Simulation summary

Al2O3 on Al0.25Ga0.75N(0001), N dangling bond (backed by three Al) with S in place of the N (charge 0; 0.7 Å into the Al0.25Ga0.75N from the interface at the N face (000-1) of Al0.25Ga0.75N; nearest its centre are S at 0.0 Å, Al at 2.2 Å and Al at 2.2 Å) in a stack; PBEsol on HSE06 geometries (remark: atoms' shifts narrowly missed their lab check; one small model of the interface; the glass has partly ordered); defect-induced Al 2p BE shift in the initial-state approximation (one atom, 3.4 Å from the defect center): -0.02 eV